When the reaction [C2H5O]* + MoO2Cl2 → Cl* + [C2H5O]MoO2Cl at a full inhibitor layer of ethanol (bound by EtOH + OH* → C2H5O* + H2O; 3.4 per nm²), less one molecule per cell, on OH-terminated a-MoO3 (4.1 OH/nm²) as a model for molybdenum native oxide (1.46 nm² supercell, gas pressure 10 Pa) is calculated with transition-state theory on HSE06-D3(BJ)//r2SCAN+rVV10 (remark: not checked against measurements; from a constrained structure, not a true saddle; in the adsorbed product the ligand only bridges to the surface; one patch of a glass that a learned potential made; the constraint may raise the top; the products lie above the transition state; with estimated vibrations), the log10 of the net rate per site in s⁻¹, ignoring competing reactions (250 °C) is 1.3, the log10 of the net rate per site in s⁻¹, ignoring competing reactions (400 °C) is 0.7 and the log10 of the net rate per site in s⁻¹, ignoring competing reactions (550 °C) is 0.5.
When the reaction SiCl4 → SiCl3* + Cl* on bare Ge(100) in the p(2×2) buckled-dimer reconstruction (1.28 nm² supercell, gas pressure 10 Pa) is calculated with transition-state theory on HSE06-D3(BJ)//r2SCAN+rVV10 (remark: r2SCAN+rVV10 missed its lab check on sticking probabilities; a lower path may exist), the log10 of the net rate per site in s⁻¹, ignoring competing reactions (150 °C) is 1.2, the log10 of the net rate per site in s⁻¹, ignoring competing reactions (250 °C) is 1.1, the log10 of the net rate per site in s⁻¹, ignoring competing reactions (350 °C) is 1.0 and the log10 of the net rate per site in s⁻¹, ignoring competing reactions (450 °C) is 0.8.
When the reaction O-H* + Ru(PhEt)(Et-chd) → O-Ru(Et-chd)(PhEt·H)* (Ru(PhEt)(Et-chd) = (1-ethyl-1,4-cyclohexadiene)(ethylbenzene)ruthenium) on TiN(111) capped by 1 ML O in the next-layer N positions, with one in three O bearing H (0.93 nm² supercell, gas pressure 10 Pa) is calculated with transition-state theory on r2SCAN+rVV10 (remark: this method missed its lab check on sticking probabilities; a higher saddle may lie on the way; a structure isn't fully relaxed; crowded by its periodic images; the path runs on past a lower product; the product can fall back, so it assumes a further step that takes 1 s; with estimated vibrations), the log10 of the net rate per site in s⁻¹, ignoring competing reactions (150 °C) is -16.0, the log10 of the net rate per site in s⁻¹, ignoring competing reactions (250 °C) is -15.4, the log10 of the net rate per site in s⁻¹, ignoring competing reactions (350 °C) is -15.7 and the log10 of the net rate per site in s⁻¹, ignoring competing reactions (450 °C) is -15.9.
We ran transition-state theory on optB88-vdW//r2SCAN+rVV10 on the reaction Ru(chd)(CO)3 → C9H7O3Ru* + H* (by C-H scission; Ru(chd)(CO)3 = tricarbonyl(1,3-cyclohexadiene)ruthenium) on clean (0001) surface of cobalt (0.84 nm² supercell, gas pressure 10 Pa) (remark: r2SCAN+rVV10 missed its lab check on sticking probabilities; a higher saddle may lie on the way; a lower path may exist; assumes that the H is carried off; with estimated vibrations) and found that its log10 of the net rate per site in s⁻¹, ignoring competing reactions (150 °C) is 4.2, its log10 of the net rate per site in s⁻¹, ignoring competing reactions (250 °C) is 4.2, its log10 of the net rate per site in s⁻¹, ignoring competing reactions (350 °C) is 4.1 and its log10 of the net rate per site in s⁻¹, ignoring competing reactions (450 °C) is 4.1.
We ran transition-state theory on r2SCAN+rVV10 on the reaction [C6H5O]* + MoCl5 → Cl* + [C6H5O]MoCl4* at a full inhibitor layer of phenol (bound by phenol → C6H5O* + ½ H2; 2.7 per nm²) on clean (110) surface of tungsten (1.48 nm² supercell, gas pressure 10 Pa) (remark: not checked against measurements; with estimated vibrations) and found that its log10 of the net rate per site in s⁻¹, ignoring competing reactions (250 °C) is 4.1, its log10 of the net rate per site in s⁻¹, ignoring competing reactions (400 °C) is 4.1 and its log10 of the net rate per site in s⁻¹, ignoring competing reactions (550 °C) is 4.0.
When the reaction HfCp(OMe)3 → C8H13HfO3* + H* (by C-H scission, on the surface's metal atoms; HfCp(OMe)3 = (cyclopentadienyl)trimethoxohafnium) on bare cubic-phase TaN(100) with a distortion (1.54 nm² supercell, gas pressure 10 Pa) is calculated with transition-state theory on rev-vdW-DF2//r2SCAN+rVV10 (remark: this method missed its lab check on sticking probabilities; a structure isn't fully relaxed; assumes that the H is carried off; its electronic state is in doubt; the ideal slab's distortion is peculiar to this cell; with estimated vibrations), the log10 of the net rate per site in s⁻¹, ignoring competing reactions (150 °C) is -0.8, the log10 of the net rate per site in s⁻¹, ignoring competing reactions (250 °C) is 1.8, the log10 of the net rate per site in s⁻¹, ignoring competing reactions (350 °C) is 3.4 and the log10 of the net rate per site in s⁻¹, ignoring competing reactions (450 °C) is 4.0.
When the reaction Ru(EtCp)2 → C14H17Ru* + H* (by C-H scission; Ru(EtCp)2 = bis(ethylcyclopentadienyl)ruthenium) at a full inhibitor layer of butyl(dimethylamino)dimethylsilane (bound by SiMe2(nBu)(NMe2) → SiC8H20N* + ½ H2; 1.3 per nm²), less one molecule per cell, on clean (111) surface of copper (1.48 nm² supercell, gas pressure 10 Pa) is calculated with transition-state theory on optB88-vdW//r2SCAN+rVV10 (remark: not checked against measurements; an unconfirmed saddle; assumes that the H is carried off; the inhibitors move aside, over an unknown barrier; with estimated vibrations), the log10 of the net rate per site in s⁻¹, ignoring competing reactions (150 °C) is -4.8, the log10 of the net rate per site in s⁻¹, ignoring competing reactions (250 °C) is -4.0 and the log10 of the net rate per site in s⁻¹, ignoring competing reactions (350 °C) is -3.4.
We ran transition-state theory on optB88-vdW//r2SCAN+rVV10 on the reaction Mo(PhEt)(PhEt·H)* + H2 → MoH(PhEt)* + PhEt·H2 on β-Si3N4(0001) with 6.0 OH and 6.0 NH per nm², carrying the product of O-H* + Mo(PhEt)2 → O-Mo(PhEt)(PhEt·H)* (1.50 nm² supercell, gas pressure 10 Pa) (remark: not checked against measurements; a higher saddle may lie on the way; a lower path may exist; the reference surface relaxed to a lower form; the slab has a lower form; the surface rearranged as it relaxed; with estimated vibrations) and found that its log10 of the net rate per site in s⁻¹, ignoring competing reactions (150 °C) is -8.2, its log10 of the net rate per site in s⁻¹, ignoring competing reactions (250 °C) is -6.0, its log10 of the net rate per site in s⁻¹, ignoring competing reactions (350 °C) is -4.5 and its log10 of the net rate per site in s⁻¹, ignoring competing reactions (450 °C) is -3.5.
When the reaction Mo(CO)5* + H2 → Mo(CO)4(H2)* + CO on wurtzite CoO(0001) with 5.7 bridging OH per nm² (a model of cobalt's native oxide), carrying the product of Mo(CO)6 → Mo(CO)5* + CO (1.40 nm² cell, gas at 10 Pa) is calculated with transition-state theory on HSE06-D3(BJ)//r2SCAN+rVV10 (remark: not checked against measurements; a lower path may exist; the ligand could probably leave far faster unaided), the log10 of the net rate per site in s⁻¹, ignoring competing reactions (150 °C) is -8.6, the log10 of the net rate per site in s⁻¹, ignoring competing reactions (250 °C) is -6.1, the log10 of the net rate per site in s⁻¹, ignoring competing reactions (350 °C) is -4.4 and the log10 of the net rate per site in s⁻¹, ignoring competing reactions (450 °C) is -3.1.
When the reaction O-H* + Ru(PhEt)(Et-chd) → O-Ru(PhEt)(Et-chd·H)* (Ru(PhEt)(Et-chd) = (1-ethyl-1,4-cyclohexadiene)(ethylbenzene)ruthenium) on amorphous Si2N2O surface terminated with 1.7 NH2, 3.4 OH and 3.4 NH groups per nm² (1.18 nm² supercell, gas pressure 10 Pa) is calculated with transition-state theory on r2SCAN+rVV10 (remark: this method missed its lab check on sticking probabilities; a lower path may exist; its edge-sharing tetrahedra may be unusually reactive; one patch of a glass that a learned potential made; the product can fall back, so it assumes a further step that takes 1 s; the slab has a lower form), the log10 of the net rate per site in s⁻¹, ignoring competing reactions (150 °C) is -11.6, the log10 of the net rate per site in s⁻¹, ignoring competing reactions (250 °C) is -12.5, the log10 of the net rate per site in s⁻¹, ignoring competing reactions (350 °C) is -13.1 and the log10 of the net rate per site in s⁻¹, ignoring competing reactions (450 °C) is -13.5.
We ran transition-state theory on optB88-vdW//r2SCAN+rVV10 on the reaction Ta(NtBu)(NMe2)3 → Ta(NtBu)(NMe2)2* + NMe2* (Ta(NtBu)(NMe2)3 = (tert-butylimido)tris(dimethylamido)tantalum) at a full inhibitor layer of aniline (bound by aniline → C6H6N* + ½ H2; 2.6 per nm²), less one molecule per cell, on clean (110) surface of molybdenum (1.54 nm² supercell, gas pressure 10 Pa) (remark: not checked against measurements; from a constrained structure, not a true saddle; its electronic state is in doubt; the product can fall back, so it assumes a further step that takes 1 s; with estimated vibrations) and found that its log10 of the net rate per site in s⁻¹, ignoring competing reactions (150 °C) is 1.0, its log10 of the net rate per site in s⁻¹, ignoring competing reactions (250 °C) is -2.4 and its log10 of the net rate per site in s⁻¹, ignoring competing reactions (350 °C) is -5.0.
We ran transition-state theory on rev-vdW-DF2//r2SCAN+rVV10 on the reaction O-H* + Ru(EtCp)2 → O-Ru(EtCp)* + EtCpH (Ru(EtCp)2 = bis(ethylcyclopentadienyl)ruthenium) on hydroxylated m-HfO2(-111) (2.3 terminal OH/nm², 2.3 bridging OH/nm²) (1.31 nm² supercell, gas pressure 10 Pa) (remark: this method missed its lab check on sticking probabilities; an upper limit) and found that its log10 of the net rate per site in s⁻¹, ignoring competing reactions (150 °C) is -15.1, its log10 of the net rate per site in s⁻¹, ignoring competing reactions (250 °C) is -11.6, its log10 of the net rate per site in s⁻¹, ignoring competing reactions (350 °C) is -9.8 and its log10 of the net rate per site in s⁻¹, ignoring competing reactions (450 °C) is -8.5.
When the reaction O-H* + MoF6 → O-MoF5* + HF (with that O pulled off the surface in the product's settled form) on hydroxylated hexagonal La2O3(0001), with 10.0 OH per nm² (1.20 nm² cell, gas at 10 Pa) is calculated with transition-state theory on r2SCAN+rVV10 (remark: this method missed its lab check on sticking probabilities; a higher saddle may lie on the way; an unconfirmed saddle; an upper limit; includes a surface proton's move; the slab has a lower form; the surface has many forms, and lower ones may exist), the log10 of the net rate per site in s⁻¹, ignoring competing reactions (150 °C) is -8.6, the log10 of the net rate per site in s⁻¹, ignoring competing reactions (250 °C) is -4.7, the log10 of the net rate per site in s⁻¹, ignoring competing reactions (350 °C) is -2.0 and the log10 of the net rate per site in s⁻¹, ignoring competing reactions (450 °C) is -0.1.
When the reaction PH2(tBu) → PH2* + tBu* (opening one of the surface's Si-Ge bonds; PH2(tBu) = (tert-butyl)phosphine) on H/Si0.5Ge0.5(100)-(2×1) (two H per dimer, one on each atom) (1.22 nm² supercell, gas pressure 10 Pa) is calculated with transition-state theory on HSE06-D3(BJ)//r2SCAN+rVV10 (remark: r2SCAN+rVV10 missed its lab check on sticking probabilities; a lower path may exist; one random arrangement of the alloy; with estimated vibrations), the log10 of the net rate per site in s⁻¹, ignoring competing reactions (150 °C) is -20.1, the log10 of the net rate per site in s⁻¹, ignoring competing reactions (250 °C) is -16.3, the log10 of the net rate per site in s⁻¹, ignoring competing reactions (350 °C) is -13.7 and the log10 of the net rate per site in s⁻¹, ignoring competing reactions (450 °C) is -11.8.
When the reaction RuCpEt(CO)2 → Ru(C5H5)Et(CO)* + CO (RuCpEt(CO)2 = dicarbonyl(cyclopentadienyl)(ethyl)ruthenium) at a full inhibitor layer of acetic acid (bound by AcOH + OH* → C2H3O2* + H2O; 3.4 per nm²), less one molecule per cell, on OH-terminated amorphous SiO2 (4.1 OH nm⁻²) (1.45 nm² supercell, gas pressure 10 Pa) is calculated with transition-state theory on optB88-vdW//r2SCAN+rVV10 (remark: not checked against measurements; an unconfirmed saddle; one patch of a glass that a learned potential made; the separated products may be too high; the slab has a lower form; with estimated vibrations), the log10 of the net rate per site in s⁻¹, ignoring competing reactions (150 °C) is -16.5, the log10 of the net rate per site in s⁻¹, ignoring competing reactions (250 °C) is -13.5 and the log10 of the net rate per site in s⁻¹, ignoring competing reactions (350 °C) is -11.5.
When the reaction Ru(EtCp)2 → Ru(EtCp)* + EtCp* (Ru(EtCp)2 = bis(ethylcyclopentadienyl)ruthenium) at a full inhibitor layer of aniline (bound by aniline → C6H6N* + ½ H2; 3.0 per nm²) on bare Rh(111) (0.99 nm² cell, gas at 10 Pa) is calculated with transition-state theory on rev-vdW-DF2//r2SCAN+rVV10 (remark: not checked against measurements; a product has no bond to the surface, and might desorb; an unconfirmed saddle; crowded by its periodic images; its electronic state is in doubt; r2SCAN+rVV10's magnetism here may be an artefact; the inhibitors move aside, over an unknown barrier; the product can fall back, so it assumes a further step that takes 1 s; with estimated vibrations), the log10 of the net rate per site in s⁻¹, ignoring competing reactions (150 °C) is -36.9, the log10 of the net rate per site in s⁻¹, ignoring competing reactions (250 °C) is -30.3 and the log10 of the net rate per site in s⁻¹, ignoring competing reactions (350 °C) is -27.3.